Simulation summary

compound  case  method  remark  result
a-SiO₂ with a surface OH coverage of 4.1 per nm²  MoF6 adsorbed on a full inhibitor layer of butylphosphonic acid (bound by BuPO3H2 + OH* → PC4H10O3* + H2O; 3.4 per nm²), less one molecule per cell,, 1.45 nm² surface unit cell, gas-phase pressure of 10 Pa  transition-state theory on HSE06-D3(BJ)//r2SCAN+rVV10  not checked against measurements; one patch of a glass that a learned potential made; the slab has a lower form; with estimated vibrations  log10 of the equilibrium fractional coverage by the intact molecule at 400 °C, ignoring reactions -7.1
amorphous Si₃N₄ with 4.3×10¹⁴ cm⁻² NH₂ and 4.3×10¹⁴ cm⁻² NH  bis(ethylbenzene)molybdenum adsorbed on a full inhibitor layer of acetic acid (bound by AcOH + NH2* → C2H3O2* + NH3; 4.3 per nm²), 1.16 nm² surface unit cell, gas-phase pressure of 10 Pa  transition-state theory on rev-vdW-DF2//r2SCAN+rVV10  not checked against measurements; crowded by its periodic images; one patch of a glass that a learned potential made; the slab has a lower form; with estimated vibrations  log10 of the equilibrium fractional coverage by the intact molecule at 250 °C, ignoring reactions -7.5